{"compound": "wurtzite AlN", "space_group": "P63mc", "system": "Ge on Al's site next to Hf on Al's site, charge 0", "method": "DFT (r2SCAN)", "N Bader charge (mean of 2 atoms, 3.0 Å from defect centre) [e]": -2.17, "Bader atomic charge at a single N site (distance to defect centre: 3.4 Å) [e]": -2.23, "Al Bader charge (mean of 2 atoms, 3.4 Å from defect centre) [e]": 2.41, "Bader atomic charge at a single Al site (distance to defect centre: 3.7 Å) [e]": 2.44, "Bader atomic charge at a single Al site (distance to defect centre: 3.9 Å) [e]": 2.42, "N Bader charge (mean of 2 atoms, 4.2 Å from defect centre) [e]": -2.40}
{"compound": "post-reaction complex of the ligand exchange MoF6 + GeH4 → MoHF5 + GeH3F in the gas phase", "system": "singlet", "method": "PBE0-D3(BJ)//ωB97X-D3(BJ)", "remark": "not checked against measurements", "enthalpy relative to the separated reactants at 298 K [kJ mol⁻¹]": 36.5}